First-principles data

[DFT (r2SCAN)] H interstitial in amorphous In-Sn-Zn-O (In:Sn:Zn = 4:1:1), charge state -1, H forms a hydroxyl on an O with two In neighbours (2.12, 2.22 Å), nearest other O 1.55 Å from H (remark: a learned potential made the glass; this method's wavenumbers just missed their lab check): harmonic ν(O-H) = 3144 cm-1, O–H bond distance = 0.990 angstrom, QB(H) = 0.61 e
[DFT (r2SCAN)] interstitial H in amorphous In2O3 (in cells of 150 atoms), charge -1, as a hydroxyl whose O is bonded to In at 2.16 Å, In at 2.18 Å, In at 2.34 Å, with the next O 1.5 Å from H (remark: a learned potential made the glass; this method's wavenumbers just missed their lab check): harmonic ν(O-H) = 2636 cm-1, O–H bond distance = 1.018 angstrom, QB(H) = 0.64 e
[DFT (r2SCAN)] interstitial H in amorphous In-Sc oxide (In:Sc = 5:1), charge -1, as a hydroxyl whose O is bonded to In at 2.14 Å, Sc at 2.30 Å, In at 2.36 Å, with the next O 1.61 Å from H (remark: a learned potential made the glass; this method's wavenumbers just missed their lab check): harmonic ν(O-H) = 3078 cm-1, O–H bond distance = 0.994 angstrom, QB(H) = 0.60 e
[DFT (r2SCAN)] a-In-Mg-O (In:Mg = 5:1) containing an H_i defect, charge +1, hydroxyl O bonded to In at 2.19, 2.22 and 2.26 Å, next O at 1.77 Å from H (remark: a learned potential made the glass; this method's wavenumbers just missed their lab check): harmonic ν(O-H) = 3337 cm-1, O–H bond distance = 0.985 angstrom, QB(H) = 0.62 e
[DFT (r2SCAN)] interstitial H in amorphous Ga-Sn oxide (Ga:Sn = 1:1), charge -1, as a hydroxyl whose O is bonded to Ga at 1.80 Å, with the next O 2.24 Å from H (remark: a learned potential made the glass; this method's wavenumbers just missed their lab check): harmonic ν(O-H) = 3659 cm-1, O–H bond distance = 0.970 angstrom, QB(H) = 0.59 e
[DFT (r2SCAN)] a-In-Si-O (In:Si = 14:1) containing an H_i defect, charge -1, hydroxyl O bonded to In at 2.14, 2.38 and 2.63 Å, next O at 1.72 Å from H (remark: a learned potential made the glass; this method's wavenumbers just missed their lab check): harmonic ν(O-H) = 3374 cm-1, O–H bond distance = 0.981 angstrom, QB(H) = 0.58 e
[DFT (r2SCAN)] a-In-Sn-O (In:Sn = 5:1) containing an H_i defect, charge +1, hydroxyl O bonded to In at 2.16, 2.27 and 2.39 Å, next O at 2.23 Å from H (remark: a learned potential made the glass; this method's wavenumbers just missed their lab check): harmonic ν(O-H) = 3639 cm-1, O–H bond distance = 0.973 angstrom, QB(H) = 0.58 e
[DFT (r2SCAN)] interstitial H in amorphous In-Sn-Zn oxide (In:Sn:Zn = 1:1:1), charge +1, as a hydroxyl whose O is bonded to Sn at 2.02 Å, In at 2.35 Å, with the next O 1.61 Å from H (remark: a learned potential made the glass; this method's wavenumbers just missed their lab check): harmonic ν(O-H) = 2920 cm-1, O–H bond distance = 1.005 angstrom, QB(H) = 0.63 e
[DFT (r2SCAN)] H interstitial in amorphous In-Mg-Zn-O (In:Mg:Zn = 3:1:2), q = +1, O–H group with O–In = 2.14, 2.22 Å, O–Mg = 2.36 Å, H···O = 1.56 Å to the next O (remark: a learned potential made the glass; this method's wavenumbers just missed their lab check): harmonic ν(O-H) = 2697 cm-1, O–H bond distance = 1.018 angstrom, QB(H) = 0.63 e
[DFT (r2SCAN)] a-In-Zn-O (In:Zn = 1:3) containing an H_i defect, charge state +1, H forms a hydroxyl on an O with one Zn (2.01 Å) and two In neighbours (2.10, 2.54 Å), nearest other O 1.66 Å from H (remark: a learned potential made the glass; this method's wavenumbers just missed their lab check): harmonic ν(O-H) = 3098 cm-1, O–H bond distance = 0.997 angstrom, QB(H) = 0.62 e
[DFT (r2SCAN)] a-In-W-O (In:W = 5:1) containing an H_i defect, charge state +1, H forms a hydroxyl on an O with one W (2.16 Å) and two In neighbours (2.24, 2.63 Å), nearest other O 1.97 Å from H (remark: a learned potential made the glass; this method's wavenumbers just missed their lab check): harmonic ν(O-H) = 3584 cm-1, O–H bond distance = 0.973 angstrom, QB(H) = 0.61 e
[DFT (r2SCAN)] H interstitial in amorphous In-Ga-Sn-O (In:Ga:Sn = 4:1:1), H in a hydroxyl, charge state q = +1, hydroxyl O attached to Ga at 1.88 Å and to In at 2.15 Å, next O 1.98 Å from this H (remark: a learned potential made the glass; this method's wavenumbers just missed their lab check): harmonic ν(O-H) = 3570 cm-1, O–H bond distance = 0.974 angstrom, QB(H) = 0.62 e
[DFT (r2SCAN)] H interstitial in amorphous In-Al-Zn-O (In:Al:Zn = 3:1:2), charge state +1, H forms a hydroxyl on an O with one Zn (1.98 Å) and two In neighbours (2.19, 2.42 Å), nearest other O 1.65 Å from H (remark: a learned potential made the glass; this method's wavenumbers just missed their lab check): harmonic ν(O-H) = 3124 cm-1, O–H bond distance = 0.993 angstrom, QB(H) = 0.61 e
[DFT (r2SCAN)] a-In-Si-O (In:Si = 5:1) containing an H_i defect, charge -1, hydroxyl O bonded to In at 2.15, 2.29 and 2.52 Å, next O at 2.35 Å from H (remark: a learned potential made the glass; this method's wavenumbers just missed their lab check): harmonic ν(O-H) = 3616 cm-1, O–H bond distance = 0.973 angstrom, QB(H) = 0.57 e